Simulation summary

At the r2SCAN meta-GGA level, Zr₂SrBaAs₄O₁₆ [C2/m, monoclinic] (remark: doubtful: the cell and its end members may not have kept one structure) shows an energy of mixing from BaZrAs2O8 and SrZrAs2O8 in the C2/m structure of 3.519 meV/atom.